Calculated properties

Calculations on cesium lanthanum double tungstate in P4/nnc, No. 126 with r2SCAN yield a ΔE_f of -2.8 eV per atom.
Calculations on Sr₂Pt in Pnma, No. 62 (no spin) with r2SCAN yield a ΔE_f of -0.7 eV per atom.
With r2SCAN, we obtain for RaPaO₂N in P4/mbm, No. 127 a ΔE_f of -2.9 eV per atom.
Calculations on LaAgNb₄O₁₂ in Pmc2₁, No. 26 with r2SCAN yield a ΔE_f of -2.8 eV per atom.